Computed values

A pair made of a fluorine substitutional on oxygen and an aluminum substitutional on silicon in HfSiO₄ [No. 141] (charge -1, spin 1/2, about Cs symmetry, nucleus: Si with 4 O at 1.60 to 1.63 Å, 3.6 Å from the atom with the most spin) was studied in r²SCAN on HSE06 geometries (remark: this charge is never the stable one; the isotropic part lacks core polarization), where its isotropic HFCC of ²⁹Si equals -1.80 MHz and its b(²⁹Si) (A∥ = a + 2b) equals -1.27 MHz.
An O atom (bonded to 2 In and 1 Ga; 2.94 Å from the defect) at interstitial H (charge -1; as a hydroxyl; nearest metals Ga at 2.4 Å, In at 2.7 Å, Ga at 2.8 Å, Ga at 3.1 Å and Ga at 3.2 Å) in amorphous indium gallium oxide with an atomic In:Ga ratio of 1:2 was studied in r2SCAN (remark: not checked against measurements; a learned potential made the glass; metals trap two of the electrons, and in HSE06 such forms are almost never as stable as charge +1; includes a lasting rearrangement of the glass; without the cell's charged background, about 0.2 eV higher per unit of positive charge; with the core hole its sign may differ), where its O 1s BE shift (initial state only) vs. mean O BE of the defect-free film equals 0.08 eV and its defect-induced initial-state shift in the O 1s binding energy of the same atom equals 0.56 eV.
Within r2SCAN, interstitial V in amorphous Ta₅₀N₃₂O₁₈ (relaxed from the largest voids, mean over sites) (remark: this method missed its lab check; a learned potential made the glass; an estimate, as the glass settled further at some sites; other atoms move most in some hops; some hops don't start from their lowest state; single hops understate the barrier to diffusion) is found to have a solution energy at the easiest hop's saddle against bulk V of 0.78 eV.
The reaction O-SiMe3* + Zr(NMe2)4 → O-Zr(NMe2)3* + SiMe3(NMe2) (inhibitor's displacement; following O-H* + SiMe3(NMe2) → O-SiMe3* + HNMe2; the grafted Si is bonded to one O of the surface) on α-cristobalite SiO₂(101) with 4.9 Q3 silanols (single Si-OH) per nm² (1.63 nm² cell) was studied in ωB97M-V//r²SCAN+rVV10 (remark: not checked against measurements; a barrierless path may exist; includes a rearrangement after desorption; the saddle may be that of another motion), where its E_a,overall incl. desorption (largest energy increase from any state to a later one) equals 1.76 eV.
Within LAK on r²SCAN geometries, an In atom (bonded to 7 O at 2.12 to 2.52 Å) in non-crystalline In–Ga–Zn oxide with [In]:[Ga]:[Zn] = 2:3:1 (defect-free, quenched sample 8) (remark: such values missed their lab check, which had only other elements; a learned potential made the glass) is found to have a C_Q (e²qQ/h) of ¹¹⁵In of 144 MHz.
Within collision-limit rate theory on ωB97M-V//ωB97X-D3(BJ), the abstraction MoO₂Br₂(g) + GeH₃(g) → MoO₂Br(g) + GeH₃Br(g) (remark: not checked against measurements; no saddle was found, and the real rate may be far lower) is found to have a log10 k_∞ at 100 °C (upper limit, k_∞ in cm³ molecule⁻¹ s⁻¹) of -9.5, a log10 k_∞ at 200 °C (upper limit, k_∞ in cm³ molecule⁻¹ s⁻¹) of -9.5, a log10 k_∞ at 300 °C (upper limit, k_∞ in cm³ molecule⁻¹ s⁻¹) of -9.5 and a log10 k_∞ at 400 °C (upper limit, k_∞ in cm³ molecule⁻¹ s⁻¹) of -9.4.
the gas-phase ion-pair formation e⁻ + HfBr(NMe2)2 → HfBr(NMe2)⁻ + NMe2⁺ (rearranged) + e⁻ was studied in r²SCAN-D4//ωB97X-D3(BJ) (remark: not checked against measurements), where its thermochemical threshold E_th(0 K) equals 9.30 eV.
Within DLPNO-CCSD(T)/CBS//B3LYP-D4 plus ωB97M-V/SMD solvation, the reaction in which water, assisted by HF, cleaves the B–F bond of [BF₃-F]⁻ in aqueous solution (3 further explicit waters, etchant at 1 mol/L, an alternative to the lowest path found, dissociative path) (remark: this method missed its lab check; rough, as a constrained structure stands in for a saddle) is found to have an effective activation Gibbs energy at 25 °C (maximum rise above the lowest preceding minimum, reactants included) of 152.0 kJ/mol.